Computed values

GGA-PBEsol predicts that Sc$_2$GaAlN$_4$ in P4/mmm, No. 123 has a C$_{13}$ of 133.3 GPa, a C$_{33}$ of 381.6 GPa, a C$_{44}$ of 175.8 GPa, a Poisson's ratio ν$_H$ in the Hill approximation of 0.207, a longitudinal wave speed c$_L$ in a polycrystal of 9.372 km/s and a speed of sound (shear waves, polycrystal) of 5.697 km/s.